orthorhombic SiSe (Cmc2_1) by r²SCAN+D4 => density 3.61 g/cm³, energy above competing phases 48 meV/atom
rhombohedral MnGe3Te4 (R3m) by r²SCAN+rVV10 => net moment 0.0 μB per atom
tetragonal Ba2Al6SnTe12 (P4/n) by at 0 K, the Pockels tensor => largest clamped Pockels coefficient r 0.00 pm/V, largest clamped n³r over the permittivity along the field 0.00 pm/V, clamped n³r in the best direction 0.0 pm/V
tetragonal Ag2InAlSe4 (I-4), carriers: electrons by a thermal average over PBEsol's bands (fitted to HSE06's) => electrons' conductivity mass on HSE06's bands 0.153 mₑ
HgAl2S4 (I-4) by HSE06 hybrid DFT => energy of formation -1.0 eV per atom
Tm15H4O15F11 (P3m1) by r2SCAN meta-GGA => volume 12 Å³ per atom
YMg3N3 (P63/mmc) by r2SCAN meta-GGA => density 3.68 g/cm³, energy above competing phases 51 meV/atom, cohesive energy 4.54 eV/atom
tetragonal Fe2Ga2AlN5 (I-4m2) by HSE06 hybrid DFT => calculated least direct gap 2.60 eV, calculated band gap with spin-orbit coupling 2.27 eV
tetragonal Mn4FeGe3N8 (P-4), double counting: fixed, bands: r2scan, kelvin: 600 by r²SCAN+DMFT at 600 K with a fixed double counting => resistivity's change with a tenth of the assumed scattering rate 1 %, paramagnet's power factor at 600 K by DMFT 0.1 μW/(cm K²), paramagnet's electronic thermal conductivity at 600 K by DMFT 2.0 W/(m K)
monoclinic La2Mo3O12 (C2/c) by HSE06 hybrid DFT => energy of formation -2.6 eV per atom [experiment: formation enthalpy -4324 kJ/mol (monoclinic)]
biphenyl (C12H10), (001) facet by r²SCAN+rVV10 => ionization potential 5.3 eV
Zr2TiO3 (P-6) by r²SCAN+U => calculated least direct gap 0.87 eV